Computed values

r2SCAN meta-GGA gives the sulfur–magnesium complex (SO–MgHf) in monoclinic HfO₂ (charge +2, at a 3-fold site of O, C1 symmetry, atom: the defect's S, with 2 O, 1 Mg and 2 Hf as neighbours) an on-site force constant (stiffest axis, with all other atoms held) of 37.8 eV/Å², an on-site force constant (middle axis, with all other atoms held) of 29.2 eV/Å² and an on-site force constant (softest axis, with all other atoms held) of 17.2 eV/Å².
r2SCAN meta-GGA gives Si on As's site next to a vacancy of As in zinc-blende GaAs (F-43m) (charge +2, Cs symmetry, atom: the defect's Si, with 4 Ga as neighbours) an on-site force constant (stiffest axis, with all other atoms held) of 15.0 eV/Å², an on-site force constant (middle axis, with all other atoms held) of 14.1 eV/Å² and an on-site force constant (softest axis, with all other atoms held) of 9.24 eV/Å².
r2SCAN meta-GGA predicts that C on N's site next to a vacancy of N in BN (F-43m) (charge 0, Cs symmetry, atom: the defect's C, with 4 B as neighbours) has an on-site force constant (stiffest axis, with all other atoms held) of 49.9 eV/Å², an on-site force constant (middle axis, with all other atoms held) of 46.1 eV/Å² and an on-site force constant (softest axis, with all other atoms held) of 36.7 eV/Å².
r2SCAN meta-GGA gives the hydrogen–beryllium complex (Hᵢ–Be_Al) in AlN (charge 0, C3v symmetry, atom: the defect's H, with 1 N as neighbours) an on-site force constant (stiffest axis, with all other atoms held) of 43.8 eV/Å², an on-site force constant (middle axis, with all other atoms held) of 1.66 eV/Å², an on-site force constant (softest axis, with all other atoms held) of 1.46 eV/Å² and a harmonic zero-point energy with H less that with D of 83 meV.
r2SCAN meta-GGA predicts that the sulfur–sulfur complex (SC–SC) in diamond (C) (charge +2, C3v symmetry, atom: the defect's S with the longer distance to its nearest C, with 3 C and 1 S as neighbours) has an on-site force constant (stiffest axis, with all other atoms held) of 50.1 eV/Å², an on-site force constant (middle axis, with all other atoms held) of 49.1 eV/Å² and an on-site force constant (softest axis, with all other atoms held) of 34.9 eV/Å².
r2SCAN meta-GGA gives the carbon–sulfur complex (Cᵢ–S_Si) in Si (charge +1, Cs symmetry, atom: the defect's C, with 1 S and 2 Si as neighbours) an on-site force constant (stiffest axis, with all other atoms held) of 26.1 eV/Å², an on-site force constant (middle axis, with all other atoms held) of 22.2 eV/Å² and an on-site force constant (softest axis, with all other atoms held) of 4.85 eV/Å².
r2SCAN meta-GGA gives the fluorine–beryllium complex (FO–BeGa) in β-Ga₂O₃ (C2/m) (charge +1, at a 4-fold site of Ga and a 3-fold site of O, C1 symmetry, atom: the defect's Be, with 3 O and 1 F as neighbours) (remark: a nearby empty level may soften the modes too much) an on-site force constant (stiffest axis, with all other atoms held) of 17.6 eV/Å², an on-site force constant (middle axis, with all other atoms held) of 11.1 eV/Å² and an on-site force constant (softest axis, with all other atoms held) of 5.64 eV/Å².
r2SCAN meta-GGA predicts that the scandium–boron complex (ScMg–BMg) in MgO (charge +2, Cs symmetry, atom: the defect's B, with 3 O and 3 Mg as neighbours) has an on-site force constant (stiffest axis, with all other atoms held) of 41.3 eV/Å², an on-site force constant (middle axis, with all other atoms held) of 40.8 eV/Å² and an on-site force constant (softest axis, with all other atoms held) of 17.3 eV/Å².
r2SCAN meta-GGA gives the phosphorus–vacancy pair (E center) (VGe–PGe) in Ge (at the measured lattice, charge -3, C3v symmetry, atom: the defect's P, with 3 Ge as neighbours) an on-site force constant (stiffest axis, with all other atoms held) of 9.88 eV/Å², an on-site force constant (middle axis, with all other atoms held) of 9.87 eV/Å² and an on-site force constant (softest axis, with all other atoms held) of 5.55 eV/Å².
r2SCAN meta-GGA gives Ti on In's site next to interstitial O in bixbyite In2O3 (Ia-3) (charge +1, C1 symmetry, atom: the defect's O, with 1 O, 1 Ti and 1 In as neighbours) an on-site force constant (stiffest axis, with all other atoms held) of 28.4 eV/Å², an on-site force constant (middle axis, with all other atoms held) of 14.2 eV/Å² and an on-site force constant (softest axis, with all other atoms held) of 4.51 eV/Å².
r2SCAN meta-GGA predicts that B on C's site next to O on C's site in 4H-SiC (P63mc) (4H polytype, charge 0, Cs symmetry, atom: the defect's B, with 4 Si as neighbours) has an on-site force constant (stiffest axis, with all other atoms held) of 28.8 eV/Å², an on-site force constant (middle axis, with all other atoms held) of 27.0 eV/Å² and an on-site force constant (softest axis, with all other atoms held) of 21.8 eV/Å².
r2SCAN meta-GGA predicts that the tellurium–silicon complex (TeP–SiGa) in GaP (charge 0, C3v symmetry, atom: the defect's Si, with 3 P as neighbours) has an on-site force constant (stiffest axis, with all other atoms held) of 13.3 eV/Å², an on-site force constant (middle axis, with all other atoms held) of 13.2 eV/Å² and an on-site force constant (softest axis, with all other atoms held) of 4.88 eV/Å².
r2SCAN meta-GGA gives the hydrogen–vacancy complex (Hᵢ–V_Sb) in GaSb (charge 0, Cs symmetry, atom: the defect's H, with 1 Ga as neighbours) an on-site force constant (stiffest axis, with all other atoms held) of 12.2 eV/Å², an on-site force constant (middle axis, with all other atoms held) of 0.85 eV/Å², an on-site force constant (softest axis, with all other atoms held) of 0.83 eV/Å² and a harmonic zero-point energy with H less that with D of 50 meV.
r2SCAN meta-GGA predicts that Al on Ga's site next to interstitial N in wurtzite GaN (P63mc) (charge +1, Cs symmetry, atom: the defect's Al, with 4 N as neighbours) has an on-site force constant (stiffest axis, with all other atoms held) of 25.8 eV/Å², an on-site force constant (middle axis, with all other atoms held) of 23.9 eV/Å² and an on-site force constant (softest axis, with all other atoms held) of 18.5 eV/Å².
r2SCAN meta-GGA gives the yttrium–carbon complex (YZr–CO) in monoclinic ZrO₂ (charge +3, at a 3-fold site of O, C1 symmetry, atom: the defect's C, with 2 O and 2 Zr as neighbours) an on-site force constant (stiffest axis, with all other atoms held) of 51.1 eV/Å², an on-site force constant (middle axis, with all other atoms held) of 42.3 eV/Å² and an on-site force constant (softest axis, with all other atoms held) of 11.3 eV/Å².
r2SCAN meta-GGA predicts that the nitrogen–nitrogen complex (NO–NO) in corundum (Al₂O₃) (charge +1, C1 symmetry, atom: one of the defect's two N, with 1 N and 3 Al as neighbours) has an on-site force constant (stiffest axis, with all other atoms held) of 27.6 eV/Å², an on-site force constant (middle axis, with all other atoms held) of 20.8 eV/Å² and an on-site force constant (softest axis, with all other atoms held) of 18.2 eV/Å².